Simulation summary

DFT-LDA predicts that H_i^{×} in Si2Ta3 [P4/mbm, no. 127] (Si-rich limit, 30-atom supercell) (remark: doubtful: it includes the strain energy of another functional's geometry) has a formation energy of -0.17 eV.